First-principles data

Crystal  Symmetry  Functional  Density of states at the Fermi level [per eV per atom]
CrFe2Pt8  C2/m  r2SCAN  0.70
CsPbCo₂Br₈  R3̄  r²SCAN+U+rVV10  0.59